DFT results

Calculations on the aqueous cleavage of the Ti-O bond of Ti(OH)F2-OTi(OH)3 (a cluster model of TiO2) by F⁻ (3 further explicit waters, etchant at 1 mol/L, a path on which the metal first binds the new group) with PBE0-D3(BJ)/SMD//B3LYP-D4 (remark: this method missed its lab check; the metal has fewer neighbors than in many solids, so may react far more easily than its film; the metal may hold too few waters; ωB97M-V's barriers on metals are below measured ones; forms with a further bridge, which can be much lower, were left out) yield a Gibbs energy of activation at 25 °C taken as the largest increase from the reactants or any preceding minimum of 30.6 kJ mol⁻¹ and a log10(k_Eyring/s⁻¹) per bond at 25 °C with 1 mol/L etchant of 7.4.
With PBEsol on HSE06 geometries, we obtain for the Zr_C defect in diamond (carbon) (charge +1, spin 1/2, about Cs symmetry, nucleus: Zr with 12 C at 1.90 to 2.65 Å, part of the defect, 1.9 Å from the atom with the most spin) (remark: the isotropic part lacks core polarization) an axial hyperfine parameter b of ⁹¹Zr (defined by A∥ = a + 2b) of -21.4 MHz.